DFT results

According to r²SCAN, the Ta-B pair (Ta on Cu's site and interstitial B) in Cu (space group Fm-3m) (108-site supercell) (remark: not checked against measurements; the lone B has another site of nearly the same energy) has an Eb of the most stable configuration found (Eb > 0 for attraction) of 0.445 eV.
According to rev-vdW-DF2 on r2SCAN+rVV10 geometries, one Cs atom on a free-standing pristine WSe2 monolayer with the trigonal prismatic 1H structure (remark: the same calculation in r2SCAN+rVV10 missed its lab check) has an Eb at the lowest-energy site, relative to the free atom (positive = bound) of 1.12 eV and a ΔETS for atom permeation, referenced to the gas-phase atom of 9.98 eV.